Computed values

La2HfPt4Si3 (space group P-4m2)
functional: r²SCAN
mean Bader atomic volume of lanthanum: 20.6 Å^3
mean Bader atomic volume of hafnium: 14.1 Å^3
mean Bader atomic volume of platinum: 24.0 Å^3
mean Bader atomic volume of silicon: 14.0 Å^3

K$_2$ReF$_8$ (space group No. 62)
functional: r²SCAN
mean Bader atomic volume of potassium: 18.9 Å^3
mean Bader atomic volume of rhenium: 8.4 Å^3
mean Bader atomic volume of fluorine: 13.7 Å^3

Pb$_2$VCl$_6$ (space group No. 148)
functional: r²SCAN+U+rVV10
mean Bader atomic volume of lead: 25.6 Å^3
mean Bader atomic volume of vanadium: 10.9 Å^3
mean Bader atomic volume of chlorine: 29.1 Å^3

perovskite-type CeRh$_3$B
functional: r²SCAN
mean Bader atomic volume of cerium: 17.2 Å^3
mean Bader atomic volume of rhodium: 16.9 Å^3
mean Bader atomic volume of boron: 6.7 Å^3

PaO$_2$Br (space group No. 63)
functional: r²SCAN+rVV10
mean Bader atomic volume of protactinium: 16.4 Å^3
mean Bader atomic volume of oxygen: 15.2 Å^3
mean Bader atomic volume of bromine: 38.4 Å^3

C$_{16}$H$_{12}$CdCl$_2$N$_4$O$_2$ (space group No. 15)
functional: r²SCAN+rVV10
mean Bader atomic volume of cadmium: 15.3 Å^3
mean Bader atomic volume of carbon: 9.4 Å^3
mean Bader atomic volume of oxygen: 19.1 Å^3
mean Bader atomic volume of nitrogen: 14.2 Å^3
mean Bader atomic volume of hydrogen: 5.6 Å^3
mean Bader atomic volume of chlorine: 29.4 Å^3

ZnFeP$_2$O$_7$ (space group No. 2)
functional: r²SCAN+U
mean Bader atomic volume of zinc: 9.1 Å^3
mean Bader atomic volume of iron: 10.8 Å^3
mean Bader atomic volume of phosphorus: 2.7 Å^3
mean Bader atomic volume of oxygen: 13.8 Å^3

Tl$_6$MnNbS$_8$ (space group No. 215)
functional: r²SCAN+rVV10
mean Bader atomic volume of thallium: 28.8 Å^3
mean Bader atomic volume of manganese: 10.4 Å^3
mean Bader atomic volume of niobium: 14.3 Å^3
mean Bader atomic volume of sulfur: 29.3 Å^3

AgNbO$_3$ (space group No. 221)
functional: r²SCAN
mean Bader atomic volume of silver: 17.3 Å^3
mean Bader atomic volume of niobium: 8.7 Å^3
mean Bader atomic volume of oxygen: 12.1 Å^3

Cu6AuZn12 (space group R-3)
functional: r²SCAN
mean Bader atomic volume of copper: 13.0 Å^3
mean Bader atomic volume of gold: 20.1 Å^3
mean Bader atomic volume of zinc: 12.7 Å^3

Zr5TiAu2 (space group P-4m2)
functional: r²SCAN
mean Bader atomic volume of zirconium: 17.7 Å^3
mean Bader atomic volume of titanium: 14.3 Å^3
mean Bader atomic volume of gold: 29.5 Å^3

Sc$_6$Au$_5$Sn (space group No. 71)
functional: r²SCAN
mean Bader atomic volume of scandium: 11.3 Å^3
mean Bader atomic volume of gold: 28.4 Å^3
mean Bader atomic volume of tin: 29.0 Å^3